* RuNi4Al5 (space group P4/mmm): SOGGA V/N 12.0 A^3/atom
* La5YSnSiC2 (space group Immm): PET-MAD-S 1.6 (machine-learned potential) V/N 26.5 A^3/atom